DFT results

Q: What does RPBE//rev-vdW-DF2 give for MoO2Cl(ads) → MoOCl(ads) + O(ads) on the Mo(110) surface?
A: The activation barrier from the adsorbed reactant is 0.32 eV.

Task: estimate the RPBE//rev-vdW-DF2 result for the reaction SiHOH* → SiOH* + H* on Si-terminated hexagonal MoSi2(10-11) (remark: the saddle has no imaginary mode on a rigid slab).
Answer: activation barrier from the adsorbed reactant 0.13 eV

Q: What does r²SCAN+rVV10//rev-vdW-DF2 give for CH2CH2CCCHCHC(ads) → CHCH2CCCHCHC(ads) + H(ads) on the Ir(211) surface (remark: the same calculation in rev-vdW-DF2 missed its lab check)?
A: The activation barrier from the adsorbed reactant is 0.32 eV.

Q: What does rev-vdW-DF2 give for N-N bond scission in adsorbed N2 to give 2 N* on Rh(111) precovered by 11.9 F nm⁻² (cell cross-section 1.01 nm^2) (remark: this method missed its lab check on clean surfaces' barriers; the layer rearranges into a higher form than its reference, and a lower one may exist)?
A: The activation barrier from the adsorbed reactant is 4.59 eV, the reverse activation barrier from the separately adsorbed products is 3.36 eV, the energy of the transition state relative to the gas-phase reactant is 4.09 eV and the energy of the transition state less that on the clean surface, both relative to the gas is 2.53 eV.

Task: estimate the optB88-vdW//rev-vdW-DF2 result for ScCl2(ads) → ScCl(ads) + Cl(ads) on Al3Sc(111) with mixed Al/Sc termination (remark: the same calculation in rev-vdW-DF2 missed its lab check; the top lies below the separated reactants or products).
Answer: activation barrier from the adsorbed reactant 0.88 eV

Task: estimate the rev-vdW-DF2 result for the reaction dmap* → CH3CHCH2N(CH3)CH3* + O* on Ni/Si-terminated NiSi(111) (dmap: 1-dimethylamino-2-propoxide) (remark: this method missed its lab check; further bonds break past the saddle).
Answer: activation barrier from the adsorbed reactant 1.03 eV

Task: estimate the r²SCAN+rVV10//rev-vdW-DF2 result for the surface reaction TiF3(ads) → TiF2(ads) + F(ads) on C49-TiSi2(021) with Si termination (lattice parameters a < c < b) (remark: the same calculation in rev-vdW-DF2 missed its lab check; the surface itself rearranges).
Answer: activation barrier from the adsorbed reactant 0.77 eV

Task: estimate the RPBE//rev-vdW-DF2 result for the reaction Ti(NH2)CpCl3* → TiCpCl3* + NH2* on N/Ti-terminated TiN(100).
Answer: activation barrier from the adsorbed reactant 1.31 eV

Q: What does rev-vdW-DF2 give for loss of one I atom from adsorbed SiBrI2 to the surface, forming SiBrI* and I*, on Si-terminated NbSi2(10-12) (remark: this method missed its lab check)?
A: The activation barrier from the adsorbed reactant is 0.07 eV.

Task: estimate the optB88-vdW//rev-vdW-DF2 result for NHNH(ads) → NHN(ads) + H(ads) on the Ru(0001) surface (remark: the same calculation in rev-vdW-DF2 missed its lab check).
Answer: activation barrier from the adsorbed reactant 1.08 eV and energy of the transition state relative to the gas-phase reactant -1.43 eV

Task: estimate the RPBE//rev-vdW-DF2 result for the reaction CH3CH(CH3)NC(CH3)(O)NCH(CH3)CH3* → iPr-amd* + O* on Co(0001) (iPr-amd: N,N'-diisopropylacetamidinate).
Answer: activation barrier from the adsorbed reactant 0.09 eV

Q: What does rev-vdW-DF2 give for bond cleavage in CH3C(CH)(CH2)NH2* yielding CH3C(C)(CH2)NH2* and H* on the Mo/N-terminated (001) facet of β-phase Mo2N (remark: this method missed its lab check)?
A: The activation barrier from the adsorbed reactant is 0.28 eV.